Computed values

aqueous-phase Hf–O bond scission in the cluster model Hf(OH)3–OY(OH)2(H2O) of doped or mixed HfO2, etchant HF2⁻ (3 further explicit waters, etchant at 1 mol/L, a path on which the metal first binds the new group) was studied in ωB97M-V/SMD//B3LYP-D4 (remark: this method missed its lab check; includes the metal's uptake of water; the metal may hold too few waters; forms with a further bridge, which can be much lower, were left out), where its Gibbs energy of the reactant complex relative to the separated reactants (25 °C) equals -111.4 kJ/mol, its Gibbs energy of the second transition state relative to the separated reactants (Hf-F forms, 25 °C) equals -113.3 kJ/mol, its Gibbs energy of the second intermediate relative to the separated reactants (with the bond whole and a new group other than water on the metal, 25 °C) equals -185.7 kJ/mol and its Gibbs energy of the third transition state relative to the separated reactants (Hf-O breaks, 25 °C) equals -115.7 kJ/mol.
gaseous InH(NMe3) (name: hydrido(trimethylamine)indium) was studied in binary-encounter-Bethe (BEB) theory on Hartree-Fock orbitals with an ωB97M-V threshold (remark: this method missed its lab check), where its peak total electron-impact ionization cross section equals 15.4 Å².
interstitial H in non-crystalline In-Sn oxide of metal ratio In:Sn = 5:1 (155-atom sample no. 1, Fermi level at the conduction band minimum, against ½H2) was studied in r2SCAN (remark: a learned potential made the glass; the activation energy is too high, to judge by measurements on In-Ga-Zn oxides), where its lowest formation energy plus long-range migration barrier (charge +1) equals -0.63 eV.
Within DD-PBE0 on HSE06 geometries, niobium incorporated on the zirconium sublattice paired with scandium incorporated on the zirconium sublattice in monoclinic zirconium oxide (charge +1, spin 1/2, about C1 symmetry, nucleus: O with 3 Zr at 2.06 to 2.23 Å, 2.61 Å from the atom with the most spin) (remark: a lower, rearranged state exists) is found to have an isotropic ¹⁷O hyperfine coupling a of -15.7 MHz, an axial ¹⁷O hyperfine coupling b (A∥ = a + 2b) of -15.0 MHz, a quadrupole coupling eQVzz/h of ¹⁷O of -1.93 MHz and a net spin on the atom (in its Voronoi cell) of 0.088 electrons.
One impact of a neutral 35 eV Ar atom on bare a-Al2O3 (incident along the normal, aimed at a point 0.1 Å from the highest atom, which is O, on a line that passes 0.10 Å from O at the top and 1.49 Å from Al 0.5 Å below the top, slab at 0 K) was studied in r2SCAN molecular dynamics (remark: not checked against measurements; one trajectory, not a mean; a learned potential made the glass), where its exit angle of the reflected Ar (from the normal) equals 30 degrees and its scattering angle of the reflected Ar (from its incident direction) equals 150 degrees.
A Zn atom (neighbours O at 1.93, 1.94 and 2.13 Å; H at 1.68 Å; nearest metal Ga at 2.98 Å; 1.68 Å from the defect) at an O vacancy holding one H (charge +1; as H on metal; the missing O was bonded to 2 In, 1 Ga and 1 Zn; nearest metals In at 2.0 Å, Zn at 2.1 Å, In at 2.4 Å, Ga at 3.0 Å and Ga at 3.3 Å) in amorphous InGaZnO_x (In/Ga/Zn molar ratio 1/3/2) was studied in LAK on r2SCAN geometries (remark: such values missed their lab check; a learned potential made the glass), where its quadrupole coupling C_Q of ⁶⁷Zn equals 23.5 MHz and its field-gradient asymmetry η equals 0.45.
a shorted BaTiO3-based FeCAP (P4mm phase, (001) orientation) with Pt(001) electrodes (17 cation planes thick, ending in BaO, fcc Pt strained to fit the film, abrupt single-domain model, with Pb in place of all the outermost cations at its top interface, polarized toward the top interface) was studied in r2SCAN+rVV10 (remark: not checked against measurements), where its out-of-plane polarization in the film's middle as a share of the bulk's equals 96 %.
Within PW6B95-D3(BJ)//ωB97X-D3(BJ), gaseous RhH(acac)(SH) (acac: acetylacetonate) is found to have an energy of the triplet relative to the singlet of 41.2 kJ/mol.
Within harmonic transition-state theory on RPBE//rev-vdW-DF2, the reaction TiCpCl3* + SiI3* → TiCpCl2* + SiClI3* on Si/Ti-terminated C54-TiSi2(131) (axes a < b < c) (remark: only an estimate, as no saddle converged; a reactant or product has no intact minimum) is found to have a log10 of the forward rate constant in s⁻¹ (200 °C, per site at unit coverages) of -6.6, a log10 of the forward rate constant in s⁻¹ (300 °C, per site at unit coverages) of -3.3 and a log10 of the forward rate constant in s⁻¹ (400 °C, per site at unit coverages) of -1.0.
AlAs (space group F-43m) (in shear on (001) along [110], other stresses relaxed) was studied in r2SCAN, where its true shear stress (at 1.4% shear strain) equals 0.83 GPa, its true shear stress (at 3.5% shear strain) equals 2.04 GPa, its true shear stress (at 7% shear strain) equals 4.03 GPa, its true shear stress (at 10.5% shear strain) equals 5.94 GPa, its true shear stress (at 14% shear strain) equals 7.74 GPa and its true shear stress (at 17.5% shear strain) equals 9.35 GPa.
Within r2SCAN+rVV10//rev-vdW-DF2, the reaction (CH3)3CNH2* → CH3C(CH2)(CH3)NH2* + H* on Rh(111) precovered with 1.3 hfac per nm² (1.57 nm² cell, hfac: hexafluoroacetylacetonate) (remark: the same calculation in rev-vdW-DF2 missed its lab check on clean surfaces' barriers; the slab's lower magnetic state isn't used; the clean surface's cell may differ in width) is found to have an energy of the transition state less that on the clean surface, both relative to the gas of -0.41 eV.
Within transition-state theory on rev-vdW-DF2//r2SCAN+rVV10, the etch step (*O)2SiF2 + H2O(g) → (*O)SiF2(OH) + *OH (H2O breaking the Si-O back bond; once the site has reacted with 1 HF) on α-cristobalite SiO2(101) with 4.9 NH2 per 100 Å² (1.63 nm² cell) (remark: r2SCAN+rVV10 missed its lab check on barriers; the surface is metastable, as it has a lower form) is found to have a log10 of the rate of crossing the barrier in s⁻¹ (from the gas at 1 Torr, per free site, 25 °C) of -11.6, a log10 of the rate of crossing the barrier in s⁻¹ (from the gas at 1 Torr, per free site, 250 °C) of -6.0, a log10 of the rate of crossing the barrier in s⁻¹ (from the gas at 1 Torr, per free site, 600 °C) of -2.9, a log10 of the rate constant of crossing the barrier in s⁻¹ (from the adsorbed state, 25 °C) of -8.3, a log10 of the rate constant of crossing the barrier in s⁻¹ (from the adsorbed state, 250 °C) of 0.0 and a log10 of the rate constant of crossing the barrier in s⁻¹ (from the adsorbed state, 600 °C) of 4.3.